Computed values

Within LAK + Boltzmann transport with a constant mean free path, Sc₃Cu₄Si₄ (Immm, no. 71) (r2SCAN structure, axes a < b < c) (remark: the same calculation in r2SCAN missed its lab check; so anisotropic that a polycrystal's value can lie far from the mean) is found to have an apparent carrier density from the size of the mean Hall coefficient at 295 K of 0.827 ×10²² cm⁻³ and a Hall mobility at 295 K per nm of mean free path of 2.67 cm²/(V s). Within HSE06 + Boltzmann transport with a constant mean free path, Lu₂Ni₂In (P4/mbm, no. 127) (r2SCAN structure) (remark: the same calculation in r2SCAN missed its lab check) is found to have an apparent carrier density from the size of the mean Hall coefficient at 295 K of 11.1 ×10²² cm⁻³ and a Hall mobility at 295 K per nm of mean free path of 0.282 cm²/(V s). Within LAK + Boltzmann transport with a constant mean free path, FeB-type YPt (Pnma) (r2SCAN structure, axes b < c < a) (remark: the same calculation in r2SCAN missed its lab check) is found to have an apparent carrier density from the size of the mean Hall coefficient at 295 K of 37.7 ×10²² cm⁻³ and a Hall mobility at 295 K per nm of mean free path of 0.101 cm²/(V s). Within LAK + Boltzmann transport with a constant mean free path, CaIrIn₄ (Pmma, no. 51) (r2SCAN structure, axes b < c < a) (remark: the same calculation in r2SCAN missed its lab check) is found to have an apparent carrier density from the size of the mean Hall coefficient at 295 K of 0.948 ×10²² cm⁻³ and a Hall mobility at 295 K per nm of mean free path of 2.20 cm²/(V s). Within PBEsol + Boltzmann transport with a constant mean free path, Nb₄CoSi (P4/mcc, no. 124) (r2SCAN structure) (remark: the same calculation in r2SCAN missed its lab check) is found to have an apparent carrier density from the size of the mean Hall coefficient at 295 K of 4.36 ×10²² cm⁻³ and a Hall mobility at 295 K per nm of mean free path of 0.915 cm²/(V s). CaCu4Al8 (I4/mmm) (r2SCAN structure) was studied in r²SCAN + Boltzmann transport with a constant mean free path (remark: this method missed its lab check; the bands' parts of the mean Hall coefficient nearly cancel, so unequal scattering could change even its sign), where its apparent carrier density from the size of the mean Hall coefficient at 295 K equals 1.67 ×10²² cm⁻³ and its Hall mobility at 295 K per nm of mean free path equals 1.99 cm²/(V s). Within LAK + Boltzmann transport with a constant mean free path, B2 MgAu (Pm-3m) (r2SCAN structure) (remark: the same calculation in r2SCAN missed its lab check) is found to have an apparent carrier density from the size of the mean Hall coefficient at 295 K of 16.1 ×10²² cm⁻³ and a Hall mobility at 295 K per nm of mean free path of 0.441 cm²/(V s). Au2ScAl (Fm-3m) (r2SCAN structure) was studied in HSE06 + Boltzmann transport with a constant mean free path (remark: the same calculation in r2SCAN missed its lab check), where its apparent carrier density from the size of the mean Hall coefficient at 295 K equals 4.25 ×10²² cm⁻³ and its Hall mobility at 295 K per nm of mean free path equals 1.37 cm²/(V s). Rb3Cu8Se6 (C2/m) (r2SCAN structure, axes b < c < a) was studied in r²SCAN + Boltzmann transport with a constant mean free path (remark: this method missed its lab check; so anisotropic that a polycrystal's value can lie far from the mean), where its apparent carrier density from the size of the mean Hall coefficient at 295 K equals 1.02 ×10²² cm⁻³ and its Hall mobility at 295 K per nm of mean free path equals 1.12 cm²/(V s). Within r²SCAN + SOC + Boltzmann transport with a constant mean free path, W₃Ni₂N (P4₁32, no. 213) (r2SCAN structure) (remark: the same calculation in r2SCAN missed its lab check) is found to have an apparent carrier density from the size of the mean Hall coefficient at 295 K of 3.10 ×10²² cm⁻³ and a Hall mobility at 295 K per nm of mean free path of 0.469 cm²/(V s). Within r²SCAN + Boltzmann transport with a constant mean free path, LaPd₂In (P6₃/mmc, no. 194) (r2SCAN structure) (remark: this method missed its lab check) is found to have an apparent carrier density from the size of the mean Hall coefficient at 295 K of 2.41 ×10²² cm⁻³ and a Hall mobility at 295 K per nm of mean free path of 1.83 cm²/(V s). Within r²SCAN + SOC + Boltzmann transport with a constant mean free path, LaPtSn (P6̄2m, no. 189) (r2SCAN structure) (remark: the same calculation in r2SCAN missed its lab check; the mean Hall coefficient's sign depends on the scattering that is assumed; so anisotropic that a polycrystal's value can lie far from the mean) is found to have an apparent carrier density from the size of the mean Hall coefficient at 295 K of 0.920 ×10²² cm⁻³ and a Hall mobility at 295 K per nm of mean free path of 1.45 cm²/(V s). Within LAK + Boltzmann transport with a constant mean free path, HgTl (Pm-3m) (r2SCAN structure) (remark: the same calculation in r2SCAN missed its lab check) is found to have an apparent carrier density from the size of the mean Hall coefficient at 295 K of 2.13 ×10²² cm⁻³ and a Hall mobility at 295 K per nm of mean free path of 3.22 cm²/(V s). Within r²SCAN + SOC + Boltzmann transport with a constant mean free path, CrB-type TaB (r2SCAN structure, axes c < a < b) (remark: the same calculation in r2SCAN missed its lab check) is found to have an apparent carrier density from the size of the mean Hall coefficient at 295 K of 0.851 ×10²² cm⁻³ and a Hall mobility at 295 K per nm of mean free path of 4.37 cm²/(V s). Within r²SCAN + SOC + Boltzmann transport with a constant mean free path, beta-MoNi₄ (r2SCAN structure) (remark: the same calculation in r2SCAN missed its lab check) is found to have an apparent carrier density from the size of the mean Hall coefficient at 295 K of 7.31 ×10²² cm⁻³ and a Hall mobility at 295 K per nm of mean free path of 0.782 cm²/(V s). Within r²SCAN + Boltzmann transport with a constant mean free path, RhBe (Pm3̄m, no. 221) (r2SCAN structure) (remark: this method missed its lab check) is found to have an apparent carrier density from the size of the mean Hall coefficient at 295 K of 4.43 ×10²² cm⁻³ and a Hall mobility at 295 K per nm of mean free path of 2.57 cm²/(V s). BaGaGe (P6₃/mmc, no. 194) (r2SCAN structure) was studied in r²SCAN + SOC + Boltzmann transport with a constant mean free path (remark: the same calculation in r2SCAN missed its lab check), where its apparent carrier density from the size of the mean Hall coefficient at 295 K equals 1.96 ×10²² cm⁻³ and its Hall mobility at 295 K per nm of mean free path equals 1.27 cm²/(V s). BaPd2As2 (I4/mmm) (r2SCAN structure) was studied in HSE06 + Boltzmann transport with a constant mean free path (remark: the same calculation in r2SCAN missed its lab check; so anisotropic that a polycrystal's value can lie far from the mean), where its apparent carrier density from the size of the mean Hall coefficient at 295 K equals 6.17 ×10²² cm⁻³ and its Hall mobility at 295 K per nm of mean free path equals 0.553 cm²/(V s). NiAs-type IrSn (r2SCAN structure) was studied in r²SCAN + Boltzmann transport with a constant mean free path (remark: this method missed its lab check), where its apparent carrier density from the size of the mean Hall coefficient at 295 K equals 7.58 ×10²² cm⁻³ and its Hall mobility at 295 K per nm of mean free path equals 0.739 cm²/(V s). La₂Zn₁₇ (R3̄m, no. 166) (r2SCAN structure) was studied in r²SCAN + SOC + Boltzmann transport with a constant mean free path (remark: the same calculation in r2SCAN missed its lab check), where its apparent carrier density from the size of the mean Hall coefficient at 295 K equals 2.08 ×10²² cm⁻³ and its Hall mobility at 295 K per nm of mean free path equals 1.38 cm²/(V s). Zr₄Al₃ (P6/mmm, no. 191) (r2SCAN structure) was studied in LAK + Boltzmann transport with a constant mean free path (remark: the same calculation in r2SCAN missed its lab check; may not be converged), where its apparent carrier density from the size of the mean Hall coefficient at 295 K equals 2.88 ×10²² cm⁻³ and its Hall mobility at 295 K per nm of mean free path equals 1.17 cm²/(V s). NaSi6 (Cmcm) (r2SCAN structure, axes a < b < c) was studied in r²SCAN + Boltzmann transport with a constant mean free path (remark: this method missed its lab check; so anisotropic that a polycrystal's value can lie far from the mean), where its apparent carrier density from the size of the mean Hall coefficient at 295 K equals 1.02 ×10²² cm⁻³ and its Hall mobility at 295 K per nm of mean free path equals 2.66 cm²/(V s). Within r²SCAN + Boltzmann transport with a constant mean free path, BaPd₂Bi₂ (P2₁/m, no. 11) (r2SCAN structure, axes b < a < c) (remark: this method missed its lab check; without dispersion, so weakly bound layers or chains may lie too far apart; the bands' parts of the mean Hall coefficient nearly cancel, so unequal scattering could change even its sign; so anisotropic that a polycrystal's value can lie far from the mean) is found to have an apparent carrier density from the size of the mean Hall coefficient at 295 K of 8.14 ×10²² cm⁻³ and a Hall mobility at 295 K per nm of mean free path of 0.410 cm²/(V s). Within r²SCAN + Boltzmann transport with a constant mean free path, YRe₄Si₂ (P4₂/mnm, no. 136) (r2SCAN structure) (remark: this method missed its lab check; the bands' parts of the mean Hall coefficient nearly cancel, so unequal scattering could change even its sign; so anisotropic that a polycrystal's value can lie far from the mean) is found to have an apparent carrier density from the size of the mean Hall coefficient at 295 K of 10.5 ×10²² cm⁻³ and a Hall mobility at 295 K per nm of mean free path of 0.375 cm²/(V s). Heusler Ni₂TaGa (r2SCAN structure) was studied in HSE06 + Boltzmann transport with a constant mean free path (remark: the same calculation in r2SCAN missed its lab check; the lattice has imaginary phonons at 295 K in one or more functionals), where its apparent carrier density from the size of the mean Hall coefficient at 295 K equals 1.90 ×10²² cm⁻³ and its Hall mobility at 295 K per nm of mean free path equals 2.44 cm²/(V s). Within r²SCAN + Boltzmann transport with a constant mean free path, Sc5Rh2In4 (Pbam) (r2SCAN structure, axes c < a < b) (remark: this method missed its lab check; the bands' parts of the mean Hall coefficient nearly cancel, so unequal scattering could change even its sign; so anisotropic that a polycrystal's value can lie far from the mean) is found to have an apparent carrier density from the size of the mean Hall coefficient at 295 K of 5.80 ×10²² cm⁻³ and a Hall mobility at 295 K per nm of mean free path of 0.474 cm²/(V s). Within LAK + Boltzmann transport with a constant mean free path, La₂RhIn₈ (P4/mmm, no. 123) (r2SCAN structure) (remark: the same calculation in r2SCAN missed its lab check; so anisotropic that a polycrystal's value can lie far from the mean) is found to have an apparent carrier density from the size of the mean Hall coefficient at 295 K of 1.50 ×10²² cm⁻³ and a Hall mobility at 295 K per nm of mean free path of 2.32 cm²/(V s). half-Heusler LiInSn (F4̄3m, no. 216) (r2SCAN structure) was studied in PBEsol + Boltzmann transport with a constant mean free path (remark: the same calculation in r2SCAN missed its lab check), where its apparent carrier density from the size of the mean Hall coefficient at 295 K equals 0.448 ×10²² cm⁻³ and its Hall mobility at 295 K per nm of mean free path equals 1.70 cm²/(V s).